DFT results

Mg₃Y₂Au₄, (10-10) film, approximately 8 Å thick, indexed in the ordered unit cell, with Cu on the outermost Au sites; HSE12; average DOS within approximately ±0.2 eV of the Fermi level 0.350 states/eV per atom
W₄Ni₃ [No. 8], (010) slab, 4.0 Å thick; r2SCAN+rVV10 (remark: doubtful: the cell's symmetry or starting geometry may have kept it from a lower structure); average DOS within approximately ±0.2 eV of the Fermi level 1.198 states/eV per atom
Au₂In₃ [No. 194], (0001) slab, 13.2 Å thick; vdW-DF (remark: doubtful); average DOS within approximately ±0.2 eV of the Fermi level 0.423 states/eV per atom
CrSb₃S₈ [No. 166], sheet, number of layers: 2; rVV10; average DOS within approximately ±0.2 eV of the Fermi level 0.321 states/eV per atom; spin polarization near the Fermi level -9.84 %; largest atomic spin magnetic moment 2.107 Bohr magnetons